Calculated properties

r2SCAN+rVV10 gives a free-standing (100) film of 8 cation layers cut from tetragonal (P42/nmc) Hf0.5Zr0.5O2 (indexed on a 3.6 × 3.6 × 5.2 Å cell, Hf and Zr in alternate planes, with 2 H2O taken up on each face per 37 Å² cell) (remark: the same calculation in HSE06 missed its lab check; sensitive to the arrangement of H; the k-mesh can miss a band edge) a bulk-referenced ionization potential (average of the two surfaces) of 5.61 eV.
r2SCAN+rVV10 gives a freestanding HfO$_{2}$ membrane with (111) faces and 5 cation layers, derived from the monoclinic P21/c polymorph (HCl adsorbed on both faces, 1 per 49 Å² on each) (remark: the same calculation in HSE06 missed its lab check; sensitive to the arrangement of H; the k-mesh can miss a band edge) a bulk-referenced ionization potential (average of the two surfaces) of 8.13 eV.
HSE06 on r2SCAN+rVV10 geometries gives an antipolar o-ZrO$_{2}$ (001) film (Pbca, freestanding, 2 cation layers thick) (orientation given in the axes of a 10.1 × 5.3 × 5.1 Å cell, both faces clean) (remark: not checked against measurements; the film left that phase as it relaxed, and what it became depends on the search; the k-mesh can miss a band edge) an E$_{vac}$ − E$_{VBM}$ averaged over both surfaces of 8.23 eV, an EA (average of both surfaces) of 2.75 eV and a calculated band gap E$_{g}$ (counting any surface states) of 5.5 eV.
r2SCAN+rVV10 gives an isolated slab of 4 cation layers cleaved from bulk rutile GeO$_{2}$ (P42/mnm) along the (110) plane (2 by 1 cell, each surface having taken up 4 H$_{2}$O for every 36 Å²) (remark: not checked against measurements; some molecules are loosely bound and turn easily; sensitive to the arrangement of H; the k-mesh can miss a band edge) an E$_{vac}$ − E$_{VBM}$ averaged over both surfaces of 6.46 eV, an EA (average of both surfaces) of 3.54 eV and a calculated band gap E$_{g}$ (counting any surface states) of 2.9 eV.
one-shot HSE06 on r2SCAN+rVV10 orbitals and geometries predicts that a free-standing rock-salt (Fm-3m) AlN(110) slab with 6 cation layers (clean surface) (remark: this method missed its lab check; the k-mesh can miss a band edge) has a bulk-referenced ionization potential (average of the two surfaces) of 6.16 eV.
r2SCAN+rVV10 predicts that a free-standing θ-Al$_{2}$O$_{3}$(001) slab (C2/m) with 6 cation layers (indexed on a 11.8 × 2.9 × 5.6 Å cell, 2×1 cell, with 1 × (O added as a peroxide) on each face per 34 Å² cell) (remark: not checked against measurements; the k-mesh can miss a band edge) has an E$_{vac}$ − E$_{VBM}$ averaged over both surfaces of 6.88 eV, an EA (average of both surfaces) of 3.20 eV and a calculated band gap E$_{g}$ (counting any surface states) of 3.7 eV.
r2SCAN+rVV10 predicts that a freestanding 6-cation-layer (001) slab cleaved from bulk C2/m β-Ga$_{2}$O$_{3}$ (2 HF adsorbed per side per 37 Å², (2×1) surface unit cell, indices of the 12.2 × 3.0 × 5.8 Å bulk cell) (remark: the same calculation in HSE06 missed its lab check; sensitive to the arrangement of H; the k-mesh can miss a band edge) has a bulk-referenced ionization potential (average of the two surfaces) of 8.55 eV.
one-shot HSE06 on r2SCAN+rVV10 orbitals and geometries predicts that a free-standing fluorite (Fm-3m) CeO$_{2}$(110) slab with 3 cation layers (clean surface) (remark: not checked against measurements; the k-mesh can miss a band edge) has an E$_{vac}$ − E$_{VBM}$ averaged over both surfaces of 5.31 eV.
one-shot HSE06 on r2SCAN+rVV10 orbitals and geometries predicts that a free-standing rock-salt (Fm-3m) MgO(100) slab with 8 cation layers (2 by 2 cell, each surface having taken up 2 H$_{2}$O for every 35 Å²) (remark: not checked against measurements; sensitive to the arrangement of H; the k-mesh can miss a band edge) has an E$_{vac}$ − E$_{VBM}$ averaged over both surfaces of 6.46 eV, an EA (average of both surfaces) of 1.33 eV and a calculated band gap E$_{g}$ (counting any surface states) of 5.1 eV.
HSE06 on r2SCAN+rVV10 geometries gives an isolated slab of 2 cation layers cleaved from bulk rutile TiO$_{2}$ (P42/mnm) along the (110) plane (clean surface) (remark: not checked against measurements; the k-mesh can miss a band edge) an E$_{vac}$ − E$_{VBM}$ averaged over both surfaces of 8.58 eV, an EA (average of both surfaces) of 4.55 eV and a calculated band gap E$_{g}$ (counting any surface states) of 4.0 eV.
one-shot HSE06 on r2SCAN+rVV10 orbitals and geometries predicts that an isolated slab with 6 metal-atom layers built from bulk ferroelectric Pca21 Hf$_{0.5}$Zr$_{0.5}$O$_{2}$ in the (100) orientation (polar axis c, Hf and Zr in alternate planes, 1×2 cell, bare, doped with 1 Ti for Hf per 51 Å² cell, dopants in the middle layers) (remark: not checked against measurements; the doped film is only metastable; the k-mesh can miss a band edge) has an ionisation energy (face with the higher vacuum level before doping) of 8.36 eV, an ionisation energy (face with the lower vacuum level before doping) of 8.18 eV, an electron affinity (face with the higher vacuum level before doping) of 3.50 eV, an electron affinity (face with the lower vacuum level before doping) of 3.32 eV and a calculated band gap E$_{g}$ (counting any surface states) of 4.9 eV.
HSE06 on r2SCAN+rVV10 geometries predicts that a free-standing wurtzite (P6_3mc) ZnO(0001) slab with 3 cation layers (2×2 cell, with 1 × (O²⁻ added on the positive face and O²⁻ taken off on the negative face) per 36 Å² cell) (remark: this method missed its lab check; the k-mesh can miss a band edge) has an ionisation potential from the bulk valence band maximum at the positively polarised face of 7.54 eV and an ionisation energy from the bulk band edge (polarisation's negative face) of 7.64 eV.
r2SCAN+rVV10 predicts that a free-standing (101) film of 6 cation layers cut from tetragonal (P42/nmc) HfO2 (indexed on a 3.6 × 3.6 × 5.2 Å cell, bare, doped with 2 Y for Hf and 1 O vacancy per 45 Å² cell, dopants in the middle layers) (remark: not checked against measurements; the doped film is only metastable; the k-mesh can miss a band edge) has an ionization potential (IP) at the face with the higher vacuum level of 7.16 eV, an E$_{vac}$ − E$_{VBM}$ at the surface with the lower E$_{vac}$ of 6.75 eV, an electron affinity (E$_{vac}$ − E$_{C}$), higher-E$_{vac}$ face of 2.77 eV, an electron affinity χ at the face with the lower vacuum level of 2.35 eV and a calculated band gap E$_{g}$ (counting any surface states) of 4.4 eV.
one-shot HSE06 on r2SCAN+rVV10 orbitals and geometries predicts that a free-standing wurtzite (P6_3mc) GaN(11$\bar{2}$0) slab with 10 cation layers (HCl adsorbed on both faces, 1 per 29 Å² on each) (remark: this method missed its lab check; sensitive to the arrangement of H; the k-mesh can miss a band edge) has a bulk-referenced ionization potential (average of the two surfaces) of 7.74 eV.
r2SCAN+rVV10 predicts that an isolated slab with 6 metal-atom layers built from bulk ferroelectric Pca21 HfO$_{2}$ in the (001) orientation (polar axis c, 1×2 cell, with 2 × (OH⁻ added on the positive face and H⁺ added on the negative face), doped with 1 Ti for Hf per 52 Å² cell, dopants in the middle layers) (remark: not checked against measurements; sensitive to the arrangement of H; the k-mesh can miss a band edge) has an IE (positive polar face) of 6.86 eV, an ionisation energy at the polarisation's negative face of 5.79 eV, an electron affinity (EA) on the face with positive polarisation charge of 3.35 eV, an EA of the negatively polarized surface of 2.28 eV and a calculated band gap E$_{g}$ (counting any surface states) of 3.5 eV.
r2SCAN+rVV10 predicts that a freestanding HfO$_{2}$ membrane with ($\bar{1}$11) faces and 6 cation layers, derived from the monoclinic P21/c polymorph (bare, doped with 1 Al for Hf and 1 F for O per 44 Å² cell, dopants in the middle layers) (remark: not checked against measurements; the k-mesh can miss a band edge) has an ionization potential (IP) at the face with the higher vacuum level of 6.87 eV, an E$_{vac}$ − E$_{VBM}$ at the surface with the lower E$_{vac}$ of 6.81 eV, an electron affinity (E$_{vac}$ − E$_{C}$), higher-E$_{vac}$ face of 2.63 eV, an electron affinity χ at the face with the lower vacuum level of 2.56 eV and a calculated band gap E$_{g}$ (counting any surface states) of 4.2 eV.